{"formula": "InSiPS", "sg": "R3m", "xc": "r2SCAN+rVV10", "shear modulus [GPa]": 23, "Young's modulus [GPa]": 56}
{"formula": "calcium yttrium bismuth selenide (CaY4BiSe4)", "sg": "I4/m", "case": "(310) slab", "xc": "r2SCAN+rVV10", "work function [eV]": 2.84}
{"formula": "Ba2CaAgHf3TaO12", "sg": "P1", "xc": "r2SCAN", "shear modulus [GPa]": 88.6, "Young's modulus [GPa]": 224}
{"formula": "Sn3Ge", "sg": "P-4m2", "xc": "r2SCAN+rVV10", "volume [Å³/atom]": 31.6}
{"formula": "W7Se6S8", "sg": "P-62c", "xc": "r2SCAN+rVV10", "volume [Å³/atom]": 20.0}
{"formula": "indium aluminum antimonide (InAl3Sb4)", "sg": "P3m1", "case": "(11-21) slab", "xc": "r2SCAN+rVV10", "surface energy [J/m2]": 0.69}
{"formula": "GaCr(BO3)2", "sg": "R-3", "xc": "r2SCAN", "shear modulus [GPa]": 123, "Young's modulus [GPa]": 309}
{"formula": "PtAsP", "sg": "P2_13", "case": "temperature: 600, bands: hse06, doping: 21", "xc": "Boltzmann transport at a constant relaxation time (r2SCAN's bands fitted to HSE06's, with spin-orbit coupling)", "Seebeck coefficient with 10²¹ holes per cm³ at 600 K from the bands alone [μV/K]": 78, "conductivity mass with 10²¹ holes per cm³ at 600 K [mₑ]": 0.31, "complexity factor with 10²¹ holes per cm³ at 600 K": 9.3, "peak power factor with holes at 600 K for 10 fs [μW/(cm K²)]": 69.6, "peak power factor with holes at 600 K for 10 fs along the best axis [μW/(cm K²)]": 69.6, "ratio of the best axis's peak power factor with holes at 600 K to the worst axis's at that doping": 1.0}
{"formula": "Ga6MoO12", "sg": "R-3", "xc": "r2SCAN", "net moment [μB/atom]": 0.00}
{"formula": "Ag2CdGeO4", "sg": "I-4", "xc": "r2SCAN, for the best-conducting or the mean polarisation", "photon energy at which transitions between bands give an ε2 of 1 for the best-conducting or the mean polarisation [eV]": 1.96}
{"formula": "ErCu3FeTi3O12", "sg": "R-3", "case": "temperature: 300", "xc": "HSE06", "share of the heat-carrying phonons' scattering that is by four-phonon collisions at 300 K by the Boltzmann equation in HSE06 [%]": 19.0, "free path beyond which half of the heat is carried at 300 K by the Boltzmann equation in HSE06 [nm]": 1.4}
{"formula": "SiBC2", "sg": "F-43m", "xc": "HSE06, on the structure from r2SCAN, of the electrons alone, at long wavelengths", "birefringence in HSE06": 0.000, "refractive index in HSE06": 2.114}
{"formula": "zinc tin oxide (ZnSnO2)", "sg": "Pbca", "case": "wavelength: 589", "xc": "HSE06 with independent particles, at long wavelengths", "long-wave refractive index by independent particles on HSE06's bands": 2.08, "long-wave birefringence by independent particles on HSE06's bands": 0.018}
{"formula": "lutetium titanium oxide (Lu4Ti3O12)", "sg": "P1", "case": "(111) slab", "xc": "r2SCAN", "surface energy [J/m2]": 0.97}
{"formula": "Na3Li9Ag6BiSb5", "sg": "P-4m2", "xc": "r2SCAN", "volume [Å³/atom]": 19.3}
{"formula": "NaLiYScSeS3", "sg": "R3m", "xc": "HSE06", "calculated least direct gap [eV]": 3.30}